DFT results

Within r2SCAN+rVV10, a surface O atom (bonded to Si, and to Zr of the adsorbate; accepting 2 H bonds from N; 0.2 Å above the adsorbate-free surface's top heavy atom) beside reacted ZrCp(NMe2)3 (turned into C11H24N3Zr (with H from the slab, on O)) on β-Si3N4(0001) with 6.0 OH and 6.0 NH per nm² (coverage 0.67 per nm²) (remark: the surface is metastable, as it has a lower form; other products may be lower) is found to have a bond length d(O-Si) of 1.61 angstrom, a length of the O-Zr bond to the adsorbed species of 2.25 angstrom and a shortest d(H···A) of the accepted N–H···A hydrogen bonds of 2.28 angstrom.
Within r2SCAN+rVV10, a surface O atom (bonded to Si, and to Si of the adsorbate; accepting an H bond from O; 0.1 Å above the adsorbate-free surface's top heavy atom) beside the adsorbed product of the step O-H* + SiH3(NiPr2) → O-SiH3* + HNiPr2 on α-quartz SiO$_{2}$(0001) with a geminal silanol density of 9.7 nm⁻² (coverage 0.70 × 10¹⁴ cm⁻²) (remark: the product may have lower forms) is found to have a bond length d(O-Si) of 1.63 angstrom, a length of the O-Si bond to the adsorbed species of 1.66 angstrom and a H···acceptor distance of the hydrogen bond accepted from O of 1.83 angstrom.